Calculated properties

With PBE0-D3(BJ), we obtain for the gas-phase reaction Hf(NEtMe)(OMe)3 → Hf(NEtMe)(OMe)2 + OMe an initial-state Hf-O bond length for the ligand that is lost of 1.920 Å, a total bond order to the leaving ligand (Wiberg-Mayer analysis) of 0.95, a relaxed force constant of the dissociating bond of 386 N/m, a sum of Bader atomic charges over the leaving ligand in the reactant of -0.68 e and an electronic dissociation energy to frozen fragments of 507 kJ/mol.
With PBE0-D3(BJ), we obtain for the gas-phase reaction HfCl3(OtBu) → HfCl3 + OtBu an initial-state Hf-O bond length for the ligand that is lost of 1.855 Å, a total bond order to the leaving ligand (Wiberg-Mayer analysis) of 1.19, a relaxed force constant of the dissociating bond of 505 N/m, a sum of Bader atomic charges over the leaving ligand in the reactant of -0.55 e and an electronic dissociation energy to frozen fragments of 549 kJ/mol.